At the isotropic Eliashberg theory in r²SCAN level, AlCaSi (P63/mmc) shows a superconducting critical temperature Tc from the isotropic Eliashberg equations of 3.4 K. When AlCaSi (phase not stated) is measured, the superconducting temperature is 8 K.

According to isotropic Eliashberg theory in PBEsol, NbS (P-6m2) has a superconducting critical temperature Tc from the isotropic Eliashberg equations of 3.0 K.

According to isotropic Eliashberg theory in PBEsol, In2LaPd (Cmcm) has a superconducting critical temperature Tc from the isotropic Eliashberg equations of 3.2 K.

According to isotropic Eliashberg theory in PBEsol, PdPt3 (P63/mmc) has a superconducting critical temperature Tc from the isotropic Eliashberg equations of 2.0 K.

According to isotropic Eliashberg theory in PBEsol, WC-type NbN (P-6m2) has a superconducting critical temperature Tc from the isotropic Eliashberg equations of 0.0 K. Measurements on NbN (phase not stated) find a superconducting temperature of 16 K (approximate value).

At the isotropic Eliashberg theory in PBEsol level, FeB-type SiTh shows a superconducting critical temperature Tc from the isotropic Eliashberg equations of 0.3 K.

At the isotropic Eliashberg theory in PBEsol level, AlB6Mg2 (P6/mmm) shows a superconducting critical temperature Tc from the isotropic Eliashberg equations of 1.3 K.

At the isotropic Eliashberg theory in PBEsol level, Ga3LaPd2 (P6/mmm) shows a superconducting critical temperature Tc from the isotropic Eliashberg equations of 1.2 K.

According to isotropic Eliashberg theory in PBEsol, InRu2Y2 (P4/mbm) has a superconducting critical temperature Tc from the isotropic Eliashberg equations of 3.5 K.

At the isotropic Eliashberg theory in PBEsol level, CaRuB (P4/nmm) shows a superconducting critical temperature Tc from the isotropic Eliashberg equations of 0.0 K.

At the isotropic Eliashberg theory in PBEsol level, Li4Pb7 (Immm) shows a superconducting critical temperature Tc from the isotropic Eliashberg equations of 1.9 K.

At the isotropic Eliashberg theory in PBEsol level, As2PRu3Zr3 (P-62m) shows a superconducting critical temperature Tc from the isotropic Eliashberg equations of 9.8 K.

At the isotropic Eliashberg theory in PBEsol level, 1T-CNb2S2 shows a superconducting critical temperature Tc from the isotropic Eliashberg equations of 1.1 K. In experiments on CNb2S2 (MXene), the superconducting temperature is 6.4 K (S-terminated MXene).

At the isotropic Eliashberg theory in PBEsol level, BiPb3ScTh3 (R3m) shows a superconducting critical temperature Tc from the isotropic Eliashberg equations of 0.0 K.

According to isotropic Eliashberg theory in r²SCAN, H3RuY (Cmcm) has a superconducting critical temperature Tc from the isotropic Eliashberg equations of 2.2 K.

At the isotropic Eliashberg theory in PBEsol level, CuLa2 (C2/m) shows a superconducting critical temperature Tc from the isotropic Eliashberg equations of 4.9 K.